HfO4Zr (Pc, monoclinic), complex of a substitutional Mg impurity at the Hf site and a substitutional Ta impurity at the Hf site, polar orthorhombic phase, Hf and Zr in alternate (001) planes, charge 0, spin 1/2, about C1 symmetry, nucleus: Zr with 7 O at 2.02 to 2.28 Å, 2.28 Å from the atom with the most spin by DD-PBE0 on HSE06 geometries (remark: the isotropic part is numerically unsure by about 3 MHz; the isotropic part lacks core polarization) → ⁹¹Zr Fermi contact term A_iso 9.20 MHz
F-covered monoclinic HfO2(-111), 18.3 F atoms/nm², ligand transfer F* + TiCl4 → Cl* + TiFCl3, which hands Cl to a top Hf atom (originally bonded to 5 F and 3 O; already with 2 Cl in place of as many F; already 2.8 Å from its original site), simulation cell with a 1.31 nm² cross-section parallel to the surface by r²SCAN+rVV10 (remark: the starting surface has a lower form; the surface is metastable, as it has a lower form) → zero-point correction to the apparent activation barrier, measured from the separated reactants 0.02 eV, ΔE_ZPE for the reaction, from isolated reactants to isolated products 0.01 eV
CTa (Fm-3m, cubic), substitutional Re impurity at the Ta site by PBEsol on r²SCAN geometries (remark: not checked against measurements) → Re impurity formation energy, referenced to bulk Re and bulk Ta 2.87 eV
Cd-doped wurtzite ZnO with Cd on 25% of cation sites, (0001) epitaxial film, biaxial strain of +3%, alloy modelled by one Zn36Cd12O48 SQS, spatially uniform P reversal passing through hexagonal BN-like layers by DFT (PBEsol) (remark: not checked against measurements) → polarization switching barrier 107.2 meV per formula unit, energy difference between the reversed and initial states at fixed dopant positions 0.6 meV per formula unit, ferroelectric polarization P_s along c, half of the total reversal 2P_s 66.1 μC/cm²
α-quartz O2Si (P3_221, trigonal), complex of a substitutional Ge impurity at the Si site and the H interstitial, net spin moment: 1 μB for charge 0, 0 μB for charge -1 by DFT (r2SCAN) (remark: it has rearranged away from the named sites; one charge is never the lowest (negative U); such values missed their lab check) → relaxation energy in charge state 0, from the equilibrium geometry of charge state -1 1.52 eV, Huang–Rhys factor for lattice relaxation after the charge-state change -1 → 0, evaluated in charge state 0 46, effective phonon energy ħΩ in charge state 0, along the 0/-1 configuration coordinate 27 meV, relaxation energy in charge state -1, from the equilibrium geometry of charge state 0 1.76 eV, Huang–Rhys factor for lattice relaxation after the charge-state change 0 → -1, evaluated in charge state -1 51, effective phonon energy ħΩ in charge state -1, along the 0/-1 configuration coordinate 29 meV
diffusion of the interstitial F along the Σ7 (321)[-111] symmetric tilt grain boundary in CsCl-type RuAl by DFT (r2SCAN) (remark: not checked against measurements; some host atoms leave their sites in the lowest form) → migration barrier along [-111] 0.72 eV, migration barrier along [1-45] 2.08 eV, minimum migration barrier over directions, relative to the bulk value 0.60 eV, migration barrier in the easiest direction minus the bulk's, plus the segregation energy -1.56 eV
bixbyite In2O3 (Ia-3), Ag on In's site, charge -1, spin 1/2, on the In site with 6 O at a mean 2.19 Å, about C2 symmetry, nucleus: In with 6 O at 2.14 to 2.24 Å, 3.77 Å from the atom with the most spin, mean of 2 alike by r²SCAN on HSE06 geometries (remark: the sign means little, as η is near 1) → C_Q(¹¹⁵In) 81.4 MHz
the reaction Al(CH3CH(CH2)CH3)3* + CuCl* → Al(CH3CH(CH2)CH3)3Cl* + Cu* on Al/Cu-terminated η2-CuAl(001) (axes b < c < a) by harmonic transition-state theory on RPBE//rev-vdW-DF2 (remark: only an estimate, as no saddle converged) → log10 k_b (s⁻¹ per site, unit coverages) at 300 °C -4.2